First-principles data

r²SCAN gives N on O's site in amorphous In-Ga oxide (In:Ga = 1:2) (charge +1, as N bonded to an O, with O bonded to Ga at 1.85 Å, and N bonded to Ga at 1.91 Å, In at 2.15 Å, In at 2.16 Å) (remark: a learned potential made the glass) a O-N bond length of 1.482 Å, a highest harmonic wavenumber of the defect's atoms, with the host held of 869 cm-1, a Bader charge of that O of -0.85 e and a Bader charge of that N of -0.88 e.
r²SCAN gives N_O in amorphous In-Ga-Zn-O (In:Ga:Zn = 1:2:1) (charge +1, as N bonded to an O, with O bonded to Ga at 1.83 Å, Zn at 2.04 Å, and N bonded to Zn at 1.92 Å, Ga at 1.96 Å, In at 2.35 Å) (remark: a learned potential made the glass) a O-N bond length of 1.547 Å, a highest harmonic wavenumber of the defect's atoms, with the host held of 802 cm-1, a Bader charge of that O of -0.92 e and a Bader charge of that N of -0.90 e.
r²SCAN predicts that substitutional N at the O site in amorphous InGaZnO4 (charge +1, as N bonded to an O, with O bonded to Ga at 1.87 Å, Ga at 1.94 Å, and N bonded to Ga at 1.93 Å, Zn at 1.98 Å, In at 2.23 Å) (remark: a learned potential made the glass) has a O-N bond length of 1.535 Å, a highest harmonic wavenumber of the defect's atoms, with the host held of 752 cm-1, a Bader charge of that O of -0.93 e and a Bader charge of that N of -0.87 e.
r²SCAN gives N on O's site in amorphous In-Zn oxide (In:Zn = 5:1) (charge +1, as N bonded to an O, with O bonded to In at 2.19 Å, In at 2.36 Å, In at 2.57 Å, and N bonded to Zn at 1.94 Å, Zn at 2.07 Å, In at 2.13 Å) (remark: a learned potential made the glass) a O-N bond length of 1.532 Å, a highest harmonic wavenumber of the defect's atoms, with the host held of 733 cm-1, a Bader charge of that O of -0.89 e and a Bader charge of that N of -0.86 e.
r²SCAN gives one N atom replacing one O atom in amorphous In-Zn oxide (In:Zn atomic ratio 2:1) (charge +1, as N bonded to an O, with O bonded to Zn at 1.99 Å, In at 2.26 Å, In at 2.27 Å, and N bonded to In at 2.13 Å, In at 2.22 Å, In at 2.29 Å) (remark: a learned potential made the glass) a O-N bond length of 1.486 Å, a highest harmonic wavenumber of the defect's atoms, with the host held of 832 cm-1, a Bader charge of that O of -0.91 e and a Bader charge of that N of -0.83 e.
r²SCAN gives one N atom replacing one O atom in amorphous Ga-Zn oxide (Ga:Zn atomic ratio 1:5) (charge +1, as N bonded to an O, with O bonded to Zn at 1.93 Å, Zn at 2.03 Å, and N bonded to Zn at 1.93 Å, Zn at 1.94 Å, Zn at 2.01 Å) (remark: a learned potential made the glass; the holes would rather be in the valence band) a O-N bond length of 1.527 Å, a highest harmonic wavenumber of the defect's atoms, with the host held of 775 cm-1, a Bader charge of that O of -0.89 e and a Bader charge of that N of -0.88 e.
r²SCAN predicts that N_O in amorphous In-Ga-Zn-O (In:Ga:Zn = 2:1:1) (charge +1, as N bonded to an O, with O bonded to Ga at 1.94 Å, Zn at 2.00 Å, In at 2.32 Å, and N bonded to Ga at 1.91 Å, In at 2.05 Å) (remark: a learned potential made the glass) has a O-N bond length of 1.541 Å, a highest harmonic wavenumber of the defect's atoms, with the host held of 761 cm-1, a Bader charge of that O of -0.94 e and a Bader charge of that N of -0.83 e.
r²SCAN predicts that one N atom replacing one O atom in amorphous In-Ga oxide (In:Ga atomic ratio 1:5) (charge +1, as N bonded to an O, with O bonded to Ga at 2.00 Å, In at 2.31 Å, and N bonded to Ga at 1.98 Å, Ga at 1.99 Å, Ga at 2.06 Å) (remark: a learned potential made the glass) has a O-N bond length of 1.526 Å, a highest harmonic wavenumber of the defect's atoms, with the host held of 779 cm-1, a Bader charge of that O of -0.90 e and a Bader charge of that N of -0.91 e.
r²SCAN predicts that N on O's site in amorphous In-Ga-Zn oxide (In:Ga:Zn = 4:2:3) (charge +1, as N bonded to an O, with O bonded to Ga at 1.94 Å, In at 2.42 Å, In at 2.60 Å, and N bonded to Zn at 2.03 Å, In at 2.16 Å, In at 2.17 Å) (remark: a learned potential made the glass) has a O-N bond length of 1.536 Å, a highest harmonic wavenumber of the defect's atoms, with the host held of 748 cm-1, a Bader charge of that O of -0.93 e and a Bader charge of that N of -0.89 e.
r²SCAN gives one N atom replacing one O atom in amorphous In-Zn oxide (In:Zn atomic ratio 1:5) (charge +1, as N bonded to an O, with O bonded to Zn at 2.08 Å, In at 2.16 Å, Zn at 2.19 Å, and N bonded to Zn at 1.97 Å, Zn at 1.99 Å, Zn at 2.03 Å, In at 2.63 Å) (remark: a learned potential made the glass; the holes would rather be in the valence band) a O-N bond length of 1.589 Å, a highest harmonic wavenumber of the defect's atoms, with the host held of 664 cm-1, a Bader charge of that O of -0.92 e and a Bader charge of that N of -0.90 e.
r²SCAN predicts that substitutional N at the O site in amorphous In2O3 (charge +1, as N bonded to an O, with O bonded to In at 2.15 Å, In at 2.22 Å, In at 2.36 Å, and N bonded to In at 2.14 Å, In at 2.24 Å, In at 2.37 Å) (remark: a learned potential made the glass) has a O-N bond length of 1.585 Å, a highest harmonic wavenumber of the defect's atoms, with the host held of 731 cm-1, a Bader charge of that O of -0.94 e and a Bader charge of that N of -0.92 e.
r²SCAN predicts that N on O's site in amorphous In-Ga oxide (In:Ga = 1:1) (charge +1, as N bonded to an O, with O bonded to In at 2.23 Å, In at 2.48 Å, In at 2.53 Å, and N bonded to Ga at 1.88 Å, In at 2.23 Å, In at 2.23 Å) (remark: a learned potential made the glass) has a O-N bond length of 1.552 Å, a highest harmonic wavenumber of the defect's atoms, with the host held of 726 cm-1, a Bader charge of that O of -0.89 e and a Bader charge of that N of -0.93 e.
r²SCAN predicts that N on O's site in amorphous In-Ga-Zn oxide (In:Ga:Zn = 2:2:1) (charge +1, as N bonded to an O, with O bonded to Ga at 1.85 Å, In at 2.30 Å, and N bonded to In at 2.13 Å, In at 2.14 Å, In at 2.18 Å) (remark: a learned potential made the glass) has a O-N bond length of 1.540 Å, a highest harmonic wavenumber of the defect's atoms, with the host held of 798 cm-1, a Bader charge of that O of -0.88 e and a Bader charge of that N of -0.91 e.
r²SCAN gives N_O in amorphous In-Ga-Zn-O (In:Ga:Zn = 3:1:2) (charge +1, as N bonded to an O, with O bonded to In at 2.19 Å, In at 2.24 Å, In at 2.52 Å, and N bonded to Ga at 1.90 Å, Zn at 1.96 Å, In at 2.19 Å) (remark: a learned potential made the glass) a O-N bond length of 1.509 Å, a highest harmonic wavenumber of the defect's atoms, with the host held of 800 cm-1, a Bader charge of that O of -0.89 e and a Bader charge of that N of -0.90 e.
r²SCAN predicts that N_O in amorphous In-Ga-Zn-O (In:Ga:Zn = 4:1:1) (charge +1, as N bonded to an O, with O bonded to Ga at 1.91 Å, In at 2.10 Å, In at 2.46 Å, and N bonded to In at 2.10 Å, In at 2.13 Å) (remark: a learned potential made the glass) has a O-N bond length of 1.548 Å, a highest harmonic wavenumber of the defect's atoms, with the host held of 762 cm-1, a Bader charge of that O of -0.94 e and a Bader charge of that N of -0.87 e.
r²SCAN gives N on O's site in amorphous In-Ga-Zn oxide (In:Ga:Zn = 10:1:1) (charge +1, as N bonded to an O, with O bonded to In at 2.08 Å, Ga at 2.32 Å, and N bonded to Ga at 1.88 Å, In at 2.19 Å, In at 2.29 Å) (remark: a learned potential made the glass) a O-N bond length of 1.515 Å, a highest harmonic wavenumber of the defect's atoms, with the host held of 799 cm-1, a Bader charge of that O of -0.85 e and a Bader charge of that N of -0.93 e.
r²SCAN predicts that N_O in amorphous In-Ga-Zn-O (In:Ga:Zn = 5:1:6) (charge +1, as N bonded to an O, with O bonded to Zn at 1.99 Å, Zn at 2.04 Å, In at 2.49 Å, and N bonded to In at 2.14 Å, In at 2.14 Å, Zn at 2.17 Å) (remark: a learned potential made the glass) has a O-N bond length of 1.513 Å, a highest harmonic wavenumber of the defect's atoms, with the host held of 751 cm-1, a Bader charge of that O of -0.87 e and a Bader charge of that N of -0.82 e.
r²SCAN gives N_O in amorphous In-Ga-Zn-O (In:Ga:Zn = 1:3:2) (charge +1, as N bonded to an O, with O bonded to Ga at 1.91 Å, Zn at 2.06 Å, and N bonded to Ga at 1.93 Å, Ga at 1.97 Å, Ga at 1.97 Å) (remark: a learned potential made the glass) a O-N bond length of 1.515 Å, a highest harmonic wavenumber of the defect's atoms, with the host held of 791 cm-1, a Bader charge of that O of -0.88 e and a Bader charge of that N of -0.94 e.
r²SCAN gives N on O's site in amorphous Ga2O3 (charge +1, as N bonded to an O, with O bonded to Ga at 1.96 Å, and N bonded to Ga at 1.88 Å, Ga at 1.90 Å, Ga at 1.97 Å) (remark: a learned potential made the glass) a O-N bond length of 1.481 Å, a highest harmonic wavenumber of the defect's atoms, with the host held of 887 cm-1, a Bader charge of that O of -0.84 e and a Bader charge of that N of -0.99 e.
r²SCAN predicts that one N atom replacing one O atom in amorphous In-Zn oxide (In:Zn atomic ratio 1:2) (charge +1, as N bonded to an O, with O bonded to Zn at 2.08 Å, In at 2.23 Å, In at 2.28 Å, and N bonded to Zn at 2.02 Å, In at 2.12 Å, In at 2.18 Å) (remark: a learned potential made the glass) has a O-N bond length of 1.496 Å, a highest harmonic wavenumber of the defect's atoms, with the host held of 819 cm-1, a Bader charge of that O of -0.90 e and a Bader charge of that N of -0.87 e.
r²SCAN gives one N atom replacing one O atom in amorphous In-Ga oxide (In:Ga atomic ratio 2:1) (charge +1, as N bonded to an O, with O bonded to In at 2.16 Å, In at 2.27 Å, In at 2.60 Å, and N bonded to In at 2.13 Å, In at 2.14 Å, In at 2.20 Å) (remark: a learned potential made the glass) a O-N bond length of 1.497 Å, a highest harmonic wavenumber of the defect's atoms, with the host held of 836 cm-1, a Bader charge of that O of -0.89 e and a Bader charge of that N of -0.87 e.
r²SCAN gives N_O in amorphous In-Ga-Zn-O (In:Ga:Zn = 1:1:2) (charge +1, as N bonded to an O, with O bonded to Ga at 1.96 Å, Zn at 2.28 Å, In at 2.35 Å, and N bonded to Zn at 1.91 Å, Ga at 1.96 Å, In at 2.15 Å) (remark: a learned potential made the glass; the holes would rather be in the valence band) a O-N bond length of 1.539 Å, a highest harmonic wavenumber of the defect's atoms, with the host held of 757 cm-1, a Bader charge of that O of -0.88 e and a Bader charge of that N of -0.91 e.
r²SCAN gives N_O in amorphous In-Ga-Zn-O (In:Ga:Zn = 2:1:3) (charge +1, as N bonded to an O, with O bonded to Ga at 1.87 Å, In at 2.21 Å, and N bonded to Ga at 1.89 Å, Zn at 1.95 Å) (remark: a learned potential made the glass) a O-N bond length of 1.541 Å, a highest harmonic wavenumber of the defect's atoms, with the host held of 752 cm-1, a Bader charge of that O of -0.93 e and a Bader charge of that N of -0.90 e.
r²SCAN gives one N atom replacing one O atom in amorphous Ga-Zn oxide (Ga:Zn atomic ratio 5:1) (charge +1, as N bonded to an O, with O bonded to Ga at 1.93 Å, Ga at 1.95 Å, and N bonded to Ga at 1.92 Å, Zn at 2.01 Å, Ga at 2.15 Å) (remark: a learned potential made the glass) a O-N bond length of 1.507 Å, a highest harmonic wavenumber of the defect's atoms, with the host held of 829 cm-1, a Bader charge of that O of -0.91 e and a Bader charge of that N of -0.89 e.